Calculated properties

InAl5Sb6 (P31m), (10-10) in-plane biaxial strain of -1.2% by AM05 → calculated lowest direct bandgap 0.807 eV
ordered Zr0.25Hf0.75Si0.5Ge0.5 (Pmm2) by GGA-PBEsol → DOS within ~0.2 eV of EF 0.421 states/eV per atom
Co3Al (P-3m1) by GGA-PBE (remark: not the ground state) → cell volume per atom 11.6 Å³/atom
ordered Cd0.5Hg0.5Se0.25S0.25Te0.5 (Pmm2), (010) in-plane biaxial strain of -2.25% by Stillinger-Weber (force field) → energy relative to the unstrained structure 7.182 meV atom⁻¹, mean biaxial stress (tension positive) -1.721 GPa
ordered Ge1.5Sn1.5N4 (Cc) by GGA-PBE → calculated bandgap 0.93 eV
CuGaBr4 (C2/m), +0.5% uniaxial strain along [010] by PBE+D3(BJ) (remark: doubtful) → longitudinal stress in uniaxial tension (+) or compression (−) 0.143 GPa
ordered CdS0.5Se0.5 (P-4m2) by PET-MAD-S 1.6 (machine-learned potential) (remark: without LO-TO splitting) → highest optical phonon frequency at Γ 250 cm-1
TiCrCN (R3m) by GGA-PBEsol (remark: not the ground state) → E_f -0.84 eV atom⁻¹
K2CaH2I2 (P4/mmm) by PBE+D3(BJ) → E_f -1.11 eV atom⁻¹
NiCu2Zn (P4/mmm), +3% uniaxial strain along [001] by GGA-PBE → mean transverse strain ε_trans -1.024 %
ordered MnSe0.5Te0.5 (Cm), (010) in-plane biaxial strain of -1% by GGA-PBEsol → magnetization M 0.00 μB/atom
Mn2Co3Pd3 (P-4m2), using the Mn2Co3Ni3 cell parameters by revTPSS → magnetization M 1.24 μB/atom